DFT results

Within DFT-PBE, Cu2NI in I-4m2, tetragonal (at 6 GPa) is found to have a calculated energy gap of 0.00 eV. Within r²SCAN+rVV10, KLaSn2O6 in P4/mmm (started as Cm) (remark: doubtful: it includes the strain energy of another functional's geometry) is found to have a formation energy of -2.48 eV atom⁻¹.